Crystal & Symmetry & Method & Average phonon frequency of the Sr atoms [cm⁻¹] & Average phonon frequency of the Ga atoms [cm⁻¹] & Average phonon frequency of the S atoms [cm⁻¹] \\
\hline
SrGa2S4 & Fddd & r2SCAN meta-GGA & 103 & 184 & 249 \\